DFT results

the aqueous conversion of Pt(OH)₄(H₂O)₂, NO₃⁻ and H⁺ into Pt(NO₃)(OH)₃(H₂O)₂ plus H₂O (ligand, in any protonation state: nitrate) was studied in PBE0-D3(BJ)/SMD//B3LYP-D4 with no outer waters and a literature proton hydration energy (remark: not checked against measurements, and ωB97M-V/SMD's mean absolute error on binding constants is 9.3 log units), where its decimal logarithm of the equilibrium constant K at 25 °C equals 5.3.

An O atom (bonded to 1 Ga and 3 Zn; 3.72 Å from the defect) at an O vacancy holding one H (charge -1; as H on metal; the missing O was bonded to 1 Ga and 3 Zn; nearest metals Zn at 1.7 Å, Ga at 1.9 Å, Zn at 1.9 Å, Zn at 2.0 Å and Zn at 3.5 Å) in amorphous oxide of Ga and Zn in the atomic ratio 1:2 was studied in LAK on r²SCAN geometries (remark: such values missed their lab check; a learned potential made the glass; it may ionize in a larger cell; metals trap two of the electrons, and in HSE06 such forms are almost never as stable as charge +1), where its ¹⁷O C_Q equals -2.70 MHz.

the reaction Al(CH3CH(CH2)CH3)(iPr-amd)* → Al(CH3CH(CH2)CH3)* + iPr-amd* on Al/Cu-terminated θ-CuAl2(101) (iPr-amd: N,N'-diisopropylacetamidinate) was studied in harmonic transition-state theory on optB88-vdW//rev-vdW-DF2 (remark: the same calculation in rev-vdW-DF2 missed its lab check on barriers; the barrier may be too low, as DFT didn't follow the whole path), where its base-10 logarithm of the forward reaction rate constant in s⁻¹ at 200 °C equals 0.8, its base-10 logarithm of the forward reaction rate constant in s⁻¹ at 300 °C equals 3.0, its base-10 logarithm of the forward reaction rate constant in s⁻¹ at 400 °C equals 4.5 and its log10 of the site-normalized backward rate constant in s⁻¹ at unit coverages, 300 °C equals 6.4.

Within rev-vdW-DF2, Si₂Cl₆ on Si-terminated NiSi₂(111) with 15.6 Ni atoms per nm² preadsorbed (slab area 1.15 × 10⁻¹⁴ cm² per cell) is found to have a shortest Cl–Ni bond length between adsorbate and surface of 2.36 Å, a r_max(Cl–Si), adsorbate-internal bonds of 2.09 Å and a length of the Si–Si bond in the adsorbed state of 2.36 Å.

Within rev-vdW-DF2, gaseous Cu2(iPr-amd)2 (from the crystal with space group C2/c, 4 formula units per primitive cell) is found to have a smallest harmonic vibrational wavenumber ν̃_min of 3 1/cm.

Within RPBE, ordered V-for-W substitution (1 per 16 W sites) in W (Im-3m) (neutral W₁₅V supercell, space group Pm-3m, uniaxial tension along [100], transverse stresses relaxed) (remark: not checked against measurements; earlier instabilities weren't tested) is found to have an ideal tensile strength (first maximum of the true stress) of 28.0 GPa, an engineering strain at the peak of the tensile stress–strain curve of 15 % and a solute-induced relative change in the host's ideal strength in tension of 2.1 %.

the reaction SiH3CH3* → SiH2CH3* + H* on Ni/Si-terminated NiSi(111) precovered with 0.6 iPr-dad per nm² (1.54 nm² cell, iPr-dad: 1,4-diisopropyl-1,4-diazabutadiene) was studied in RPBE//rev-vdW-DF2 (remark: an adsorbed state may be short-lived; the saddle is mainly another motion than the bond's breaking; the reactant is unbound in this method, so this means little), where its E_TS − E_IS, with the adsorbed reactant as initial state equals 0.35 eV.

Within rev-vdW-DF2, an ordered monolayer of the phosphonic acid C11H25O3P (R-PO(OH)2 → RPO3H* + H*, R = undecyl, H* on a surface anion) on uncoated GaN(10-10) substrate (2-molecule cell, 4.06 molecules/nm²) (remark: not checked against measurements; protons moved, so the layer isn't quite the equation's product) is found to have a ΔE_rxn per molecule (vs uncoated surface + gas, negative if favourable) of -5.10 eV and a reaction energy per unit area relative to the uncoated surface and gas-phase molecules (negative = favorable) of -20.7 eV/nm².

Within DD-PBE0 on HSE06 geometries, Cl_O-Fᵢ in m-ZrO₂ (charge +1, spin 1/2, on the O site with 3 Zr at a mean 2.09 Å, about C1 symmetry, nucleus: O with 3 Zr at 2.05 to 2.16 Å, 4.6 Å from the atom with the most spin) (remark: this charge is never the stable one) is found to have a ¹⁷O A_iso of -6.48 MHz, an anisotropic ¹⁷O hyperfine coupling constant b (A∥ = a + 2b) of -6.74 MHz, a ¹⁷O quadrupolar coupling constant C_Q of -0.94 MHz and an atomic spin population (Voronoi partitioning) of 0.040 electrons.

Within HSE06-D3(BJ)//r²SCAN+rVV10, the reaction SiH2Cl* → SiHCl* + H* (decomposition of an adsorbed fragment; the group's H moves to a surface Ge atom that is two bonds from its site, and its Si atom bonds to a surface Ge atom that is two bonds from its site) at the two atoms of one dimer (Ge-SiH2Cl and Ge-Cl) on otherwise clean Ge(001)-2×1 under −3.0% in-plane strain (slab model with a 2.41 nm² lateral cell) (remark: not checked against measurements; a state with two lone dangling bonds may have a lower, spin-polarized form) is found to have an energy of reaction of 0.20 eV.

Within HSE06 (partly with r²SCAN force constants) + T-matrix, Hf_Al in α-Al₂O₃ (electrically neutral, paramagnetic with 1 unpaired e⁻) (remark: not checked against measurements; leaves out scattering by the defect's spin or reorientation; the force constants are rough) is found to have a lowest resonance frequency of phonon scattering from scattering phase shifts, sharp and broad resonances alike of 2.9 THz.

the reaction IrF6* → IrF5* + F* on Al/Ir-terminated IrAl(110) precovered with 6.8 CH3 per nm² (1.02 nm² cell) was studied in harmonic transition-state theory on RPBE//rev-vdW-DF2 (remark: an adsorbed state may be short-lived; the saddle has no imaginary mode on a rigid slab; may be too fast, as any rise to the separated fragments isn't counted), where its base-10 logarithm of the forward reaction rate constant in s⁻¹ at 200 °C equals 12.9, its base-10 logarithm of the forward reaction rate constant in s⁻¹ at 300 °C equals 12.9 and its base-10 logarithm of the forward reaction rate constant in s⁻¹ at 400 °C equals 12.9.

Within r²SCAN+rVV10, a surface N atom (bonded to 3 Si; 0.4 Å below the adsorbate-free surface's top heavy atom; one of 2 alike) beside reacted NF3 (split into N (on N) and 3 × F (on Si)) on clean β-Si₃N₄(0001) surface (coverage 0.67 × 10¹⁴ cm⁻²) (remark: the surface is metastable, as it has a lower form; other products may be lower) is found to have a d_min(N–Si) of 1.70 Å and a longest N–Si bond length of 1.90 Å.

Ba_Hf-Fᵢ in monoclinic HfO₂ (P2₁/c) (charge -3, on the O site with 3 Hf at 2.04 to 2.14 Å, atom: F with 3 Hf at 2.19 to 2.59 Å, 7 O at 2.32 to 2.81 Å and 1 Ba at 2.54 Å, part of the defect) was studied in r2SCAN, where its ground-state Bader charge of F equals -0.81 e.

Within r2SCAN, an O atom (bonded to 1 In, 1 Ga and 1 Zn; to 2 Ga and 1 Zn without the defect; 2.79 Å from the defect) at interstitial H (charge +1; as a hydroxyl; nearest metals Ga at 2.3 Å, In at 2.5 Å, Zn at 2.5 Å, In at 2.8 Å and In at 3.4 Å) in amorphous InGaZnO₄ (remark: such values missed their lab check; a learned potential made the glass; includes a lasting rearrangement of the glass; the sign means little, as η is near 1) is found to have a ¹⁷O C_Q of 4.54 MHz and an EFG asymmetry parameter η of 0.96.

Cr_Si in zinc-blende SiGe (an ordered alloy, charge 0, spin 1, about Td symmetry, nucleus: Ge with 4 Si at 2.40 Å, 6.05 Å from the atom with the most spin, mean of 12 alike) was studied in r²SCAN on HSE06 geometries (remark: may be spin-contaminated), where its atomic spin population (Voronoi partitioning) equals -0.015 electrons.